Q: What does DFT (r2SCAN) give for Mn2Ni4Al3 (I4/mmm)?
A: The density is 6.43 g/cm³, the formation energy ΔEcp relative to the most competing phases is 23 meV/atom, the energy of cohesion is 4.49 eV/atom and the total density of states (TDOS) at EF is 0.49 per eV per atom.

Q: What does r²SCAN+rVV10 give for GdZrO4 (Pbam)?
A: The atomic volume is 11.7 Å3/atom.

Task: estimate the r²SCAN+U result for columbite-type NiV2O6.
Answer: density 4.81 g/cm³ and formation energy ΔEcp relative to the most competing phases 7 meV/atom

Task: estimate the r²SCAN+rVV10 result for Sn3MoO6 (Pc).
Answer: atomic volume 13.6 Å3/atom